{"formula": "AgCuCdSnSeS3", "sg": "P1", "xc": "r2SCAN meta-GGA", "lowest optical phonon at the zone centre (negative if imaginary) [cm⁻¹]": 42.69}
{"formula": "LiLu2NbO6", "sg": "R3, #146", "xc": "DFT (PBEsol)", "lowest optical phonon at the zone centre (negative if imaginary) [cm⁻¹]": 109.7, "mean electronic relative permittivity": 4.397, "long-wavelength refractive index (mean over directions)": 2.097, "birefringence (extraordinary less ordinary index)": -0.066}